DFT (r2SCAN) predicts that MoRe3C2 in P-6m2 (rich: C) has a surface energy γ of the lowest-energy face in its most stable termination at the carbon-rich limit of 3.30 J/m² and a work function of the most stable termination of the lowest-energy surface in the C-rich limit of 4.68 eV.
DFT (r2SCAN) predicts that the (10-2) surface plane of K5NbO5 in No. 15 has an E_surf of 0.4 J/m².